DFT results

We ran HSE06 on the (10-11) surface of SrAg2Te2 [P-3m1] (14.2 Å film) and found that its ⟨d_NN⟩ is 2.922 Å, its slab thickness between the outermost nuclei is 11.73 Å and its minimum interatomic distance is 2.777 Å.